Calculated properties

With rev-vdW-DF2, we obtain for IrSb2 (space group Fm-3m, #225) a DOS within ~0.2 eV of E_F of 0.469 states/eV per atom and an average Fermi velocity of 7.211 10⁵ m/s. With LDA, we obtain for Pb3STeSe (space group C2/m) (+2.4% biaxial strain in the (100) plane, other dimensions held) a calculated band gap of 0.44 eV. With PBEsol, we obtain for TiTaV2O6 (space group R3, #146) a magnetic moment of 0.36 μB/atom. Calculations on K2ScTlF6 (space group R3, #146) with PET-MAD-S 1.6+D3(BJ) (machine-learned potential) (remark: without LO-TO splitting) yield a top zone-centre optical mode of 533 1/cm. Calculations on NbW3Se7Te (space group P3m1) (+1.5% uniaxial strain along [1-100]) with HSE06+D3(BJ) yield a volume per atom of 19.8 Å^3/atom. With LDA, we obtain for KRhF6 (space group R-3, #148) a DOS within ~0.2 eV of E_F of 0.794 states/eV per atom, a spin polarization around the Fermi energy of -99.61 % and a largest local magnetic moment (spin contribution) of 0.909 Bohr magnetons. Calculations on CuTlTe2 (space group I-42d) with r2SCAN yield a mass per unit volume of 6.907 g/cm³, a mean distance to the closest neighbouring atom of 2.660 angstrom, an a-axis length of 6.305 angstrom, a c lattice constant of 12.65 angstrom and an average distance from the Tl site to its 4 nearest neighbors of 2.912 angstrom. Calculations on Pd2Ni3In2 (space group C2/m, #12) (+3% shear strain between [100] and [010]) with HSE06 yield a calculated band gap of 0.00 eV. With SevenNet-0 (machine-learned potential), we obtain for Sc2NiAg (space group P4/mmm, #123) a bulk modulus of 84 GPa. With mBEEF, we obtain for Fe2Si (space group P-62m, #189) (at 1.5 GPa) (remark: doubtful: it relaxed to a cell whose proportions differ from the given one's by over 8%) a volume per atom of 11.3 Å^3/atom. Calculations on Sc3InGa2Al4As10 (space group C2) with PET-MAD-S 1.6 (machine-learned potential) yield a Voigt–Reuss–Hill shear modulus of 17.26 GPa, an E_Hill of 47.47 GPa, a Poisson's ratio ν_H in the Hill approximation of 0.375, a polycrystalline longitudinal elastic wave velocity v_l of 4.571 km s⁻¹, a speed of sound (shear waves, polycrystal) of 2.043 km s⁻¹ and a Debye temperature from elastic wave velocities of 234.6 K. With PBEsol, we obtain for CsKBi3 (space group Fmmm, #69) a DOS within ~0.2 eV of E_F of 0.295 states/eV per atom. Calculations on VTi2Si2C5 (space group P3m1, #156) with MACE-MPA-0 (machine-learned potential) yield a bulk modulus of 148 GPa. Calculations on KFeF6 (space group R-3, #148) with MS1 yield a largest local magnetic moment (spin contribution) of 2.359 Bohr magnetons. With r²SCAN+rVV10, we obtain for TiMo3Si2C6 (space group P3m1, #156) (remark: doubtful: the average over energy may be far from the value at the Fermi level itself, and can even change the other way) a DOS within ~0.4 eV of E_F of 0.417 states/eV per atom. With MS0, we obtain for Sr2FeTaO6 (space group Fm-3m, #225) a heat of formation of -2.81 eV/atom.